r²SCAN+rVV10 gives a gain peak (mostly the Si-H stretch of SiH bonded to three Si) in the infrared difference spectrum (after less before, reacting groups only, field normal to the surface, 20 cm-1 line width) of the step NH3(g) → NH2* + H* (at two bonded surface atoms (bare Si and bare Si)) on Si(110) covered with hydrogen except at the reacting site (1.3 nm² cell) (remark: the product may have lower forms) a harmonic frequency of 2145 cm⁻¹.
r²SCAN+rVV10 gives the band of the symmetric Si-C stretch of CH3 bonded to Si (mixed with the motion of the slab's own bonds; 4 modes per cell) on α-cristobalite SiO2(101) with 2.4 OSiMe3 and 2.4 OH per nm² (1.6 nm² cell) (remark: such values missed their lab check in r2SCAN+rVV10; one of several forms of this termination; less sure, as it couples to atoms that were held) an intensity-weighted band centre (harmonic) of 603 cm⁻¹ and a harmonic frequency of the deuterated isotopologue (D replacing H) of 547 cm⁻¹.